Compound  Symmetry  Case  Functional  Remark  Result
ordered InTe0.25Se0.5S0.25  P3m1  Bi replacing S, 1 in 4  r²SCAN  doubtful: the moment doesn't fit the electron count, so bands are partly filled on this k-mesh  net spin magnetisation per cell 0.778 Bohr magnetons; largest local magnetic moment (spin contribution) 0.166 Bohr magnetons
beryllium monoxide  P42/mnm  neutral Be vacancy, 32-atom cell  GGA-PBEsol  -  net spin magnetisation per cell 2 Bohr magnetons; largest local magnetic moment (spin contribution) 0.296 Bohr magnetons
In2Ga2Se3Te  P3m1  Mn substituting for In (site 1 of 2), 1 in 8  rSCAN  doubtful  net spin magnetisation per cell 4.014 Bohr magnetons
Ge3Si3N8  R3  neutral Si vacancy, 28-atom cell  GGA-PBEsol  -  net spin magnetisation per cell 4 Bohr magnetons; largest local magnetic moment (spin contribution) 0.485 Bohr magnetons
Na2LiRh3O6  C2/m  neutral Rh-on-Na antisite, 36-atom cell  r²SCAN  -  net spin magnetisation per cell 2 Bohr magnetons; largest local magnetic moment (spin contribution) 1.373 Bohr magnetons
ordered Sc0.5In0.5N  R-3m  Pb replacing Sc, 1 in 7  r²SCAN  -  net spin magnetisation per cell 0.926 Bohr magnetons; largest local magnetic moment (spin contribution) 0.164 Bohr magnetons
ordered Si0.875Ge0.125  P-43m  P replacing Ge, 1 in 4  HSE  doubtful  net spin magnetisation per cell 0.248 Bohr magnetons; largest local magnetic moment (spin contribution) 0.002 Bohr magnetons
trigermanium tetranitride  I-43d  Al replacing Ge, 1 in 12  DFT-LDA  -  net spin magnetisation per cell 1 Bohr magnetons; largest local magnetic moment (spin contribution) 0.059 Bohr magnetons
ordered Sn0.5Si0.375Ge0.125O2  Imm2  neutral Sn vacancy (site 3 of 4), 24-atom cell  r²SCAN  -  net spin magnetisation per cell 4 Bohr magnetons; largest local magnetic moment (spin contribution) 0.525 Bohr magnetons
wolframite indium orthotantalate  -  neutral In on the Ta site, 24-atom cell  GGA-PBEsol  -  net spin magnetisation per cell 2 Bohr magnetons; largest local magnetic moment (spin contribution) 0.323 Bohr magnetons
defect chalcopyrite mercury selenogallate  I-4  neutral Se on the Ga site (site 2 of 2), 35-atom cell  r²SCAN  -  net spin magnetisation per cell 1 Bohr magnetons
GaIn2N3  P3m1  neutral In vacancy (site 3 of 4), 36-atom cell  GGA-PBE  doubtful  net spin magnetisation per cell 3 Bohr magnetons
NbTaO5  Pm  neutral Ta vacancy, 28-atom cell  GGA-PBE  doubtful: the moment doesn't fit the electron count, so bands are partly filled on this k-mesh  net spin magnetisation per cell 4.593 Bohr magnetons; largest local magnetic moment (spin contribution) 0.873 Bohr magnetons
sodium hydride  I4/mmm  Sr replacing Na, under +1% of biaxial strain in the (001) plane, 1 in 16  GGA-PBE  doubtful  net spin magnetisation per cell 0.333 Bohr magnetons; largest local magnetic moment (spin contribution) 0.029 Bohr magnetons
ordered AlSe0.5S0.5  -  Br replacing Se in a sheet, 1 in 9  GGA-PBE  doubtful  net spin magnetisation per cell 1 Bohr magnetons
HfNCl  Pmmn  neutral N vacancy, 24-atom cell  PBE+D3(BJ)  doubtful  net spin magnetisation per cell 0.427 Bohr magnetons; largest local magnetic moment (spin contribution) 0.062 Bohr magnetons
SiGe2N4  P21/m  Sb replacing Si, 1 in 4  GGA-PBE  doubtful  net spin magnetisation per cell 0.499 Bohr magnetons; largest local magnetic moment (spin contribution) 0.102 Bohr magnetons
AlFeLa2O6  R-3  Hg replacing Al, 1 in 4  PBEsol+U  -  net spin magnetisation per cell 19 Bohr magnetons; largest local magnetic moment (spin contribution) 4.148 Bohr magnetons
Al3BN4  P-42m  Be substituting for Al (site 2 of 2), under +2.4% of biaxial strain in the (001) plane, 1 in 12  GGA-PBEsol  doubtful  net spin magnetisation per cell 0.474 Bohr magnetons; largest local magnetic moment (spin contribution) 0.052 Bohr magnetons
cubic calcium difluoride  -  neutral F vacancy, 24-atom cell  PBE+rVV10L  -  net spin magnetisation per cell 1 Bohr magnetons; largest local magnetic moment (spin contribution) 0.044 Bohr magnetons
Hf2Zr3S10  -  Cl substituting for S (site 2 of 5) in a sheet, 1 in 20  r2SCAN+D3(BJ)-ATM  doubtful  net spin magnetisation per cell 0.333 Bohr magnetons; largest local magnetic moment (spin contribution) 0.037 Bohr magnetons
AlIn2As3  P3m1  Ge replacing As (site 5 of 6), 1 in 24  GGA-PBE  doubtful: the moment doesn't fit the electron count, so bands are partly filled on this k-mesh  net spin magnetisation per cell 0.680 Bohr magnetons; largest local magnetic moment (spin contribution) 0.095 Bohr magnetons
α-NaH2N  -  neutral H vacancy, 32-atom cell  AM05  -  net spin magnetisation per cell 1 Bohr magnetons; largest local magnetic moment (spin contribution) 0.231 Bohr magnetons
ordered Ga0.5Al0.5P  R3m  neutral P vacancy (next to 3 Ga and 1 P), 28-atom cell  DFT-LDA  doubtful  net spin magnetisation per cell 0.001 Bohr magnetons; largest local magnetic moment (spin contribution) 0.000 Bohr magnetons